Computed values

HSE06 gives orthorhombic SnGeSi6 (Pmm2) ([010], [001] shear strain component = +1.5%) an average nearest-neighbor distance of 2.396 Å, a shortest Ge nearest-neighbour distance of 2.407 Å and a maximum first-shell Ge–neighbour separation r_max of 2.424 Å. PBEsol gives monoclinic K2TeSe3 (Cc) (lattice parameters set to K2TeS3 values) an average nearest-neighbor distance of 2.734 Å and a mean distance between the Se site and its first-shell neighbors of 2.544 Å. r2SCAN gives CaLaCu (Cmcm) (on the lattice of CaLaNi) an average nearest-neighbor distance of 3.007 Å and a ⟨d⟩ from the Cu site to its 9 NNs of 2.974 Å. r2SCAN predicts that ScGaN2 (R3m) (on the lattice of ScAlN2) has an average nearest-neighbor distance of 1.973 Å and a ⟨d⟩ from the Ga site to its 4 NNs of 1.963 Å.